Simulation summary

| Crystal | Space group | Case | Theory | Density of states within about 0.2 eV of the Fermi level [states/eV per atom] |
|---|---|---|---|---|
| tetragonal ordered PtIn1.5Ga0.5 | P-4m2, #115 | at 4.5 GPa | PBEsol | 0.375 |
| MoTaS4 | - | 2D slab | LDA | 0.446 |
| Nb2Zr2N3 | I4/mmm | - | AM05 | 0.464 |
| SnZrSe4 | - | 2D slab, +1.2% biaxial strain in its plane | RPBE | 0.196 |